hafnium vanadium nitride HfVN2 (space group Pmmn) | r²SCAN (remark: not the ground state; doubtful) | E_f -1.48 eV per atom
AlRhPdZn (space group F-43m) | WC | E_f -0.76 eV per atom
In-Ga compound InGa2 (space group I4/mmm) | r²SCAN+SOC | E_f 0.12 eV per atom
Al3Ga3P4Sb2 (space group Pmm2) | PET-MAD-S 1.6 (machine-learned potential) | E_f -0.45 eV per atom
beryllium zinc tin arsenide BeZnSn2As4 (space group I-42m) | MS0 (remark: doubtful: it includes the strain energy of another functional's geometry) | E_f -0.21 eV per atom
Sn2Ge2STeSe2 (space group Pm) | r²SCAN+rVV10 | E_f -0.31 eV per atom
Ta-Ti-Ni compound Ta2Ti3Ni (space group R-3m) | MACE-MPA-0 (machine-learned potential) | E_f -0.06 eV per atom
HgZn3Se4 (space group R3m) | r²SCAN+rVV10 (remark: doubtful: it includes the strain energy of another functional's geometry) | E_f -0.64 eV per atom
NbOCl2Br (space group C2/m) | rVV10 | E_f -1.83 eV per atom
Ta-Zn-Ni compound TaZnNi (space group P6_3/mmc) | DFT-LDA | E_f -0.18 eV per atom
NbC (space group Cmcm) | GGA-PBEsol | E_f -0.26 eV per atom [experiment: NbC (Fm-3m): formation enthalpy = -138 kJ/mol (298 K)]
zirconium niobium carbide ZrNb3C4 (space group Pm-3m) | r²SCAN | E_f -0.78 eV per atom
MgZnHgO3 (space group P2/m) | HSE | E_f -1.46 eV per atom
La4N2O3 (space group C2/m) | GGA-PBEsol | E_f -2.44 eV per atom
Zn3Hg2Se4Te (space group R3m) | r²SCAN | E_f -0.52 eV per atom
Zr3NiCu2Al3 (space group P-62m) | MACE-MPA-0 (machine-learned potential) | E_f -0.53 eV per atom
NbVW (space group I4mm) | SevenNet-l3i5 (machine-learned potential) | E_f -0.10 eV per atom
sodium manganese tin iodide Na2MnSnI6 (space group R3) | rSCAN (remark: doubtful: it includes the strain energy of another functional's geometry) | E_f -1.09 eV per atom
BSi2Bi (space group I-42d) | r²SCAN | E_f 0.30 eV per atom
CsRb3K2As2 (space group P3m1) | BEEF-vdW | E_f -0.30 eV per atom
titanium tantalum antimonide Ti2TaSb (space group P4/mmm) | optB88-vdW | E_f -0.24 eV per atom
CdAgAsS4 (space group I-4) | AM05 | E_f -0.15 eV per atom
magnesium copper carbide Mg2Cu6C (space group Fm-3m) | r²SCAN | E_f 0.17 eV per atom
rubidium potassium sodium antimonide RbK3Na2Sb2 (space group P3m1) | MACE-MPA-0 (machine-learned potential) | E_f -0.43 eV per atom